DFT results

| Formula | System | Theory | Remark | Adsorbate binding energy E$_{b}$ (more negative = stronger binding) [eV] |
|---|---|---|---|---|
| PF3 adsorbed on α-cristobalite SiO2(101) with 4.9 single silanols per nm² | coverage 0.61 per nm², intact | ωB97M-V//r2SCAN+rVV10 | the same calculation in r2SCAN+rVV10 missed its lab check | -0.31 |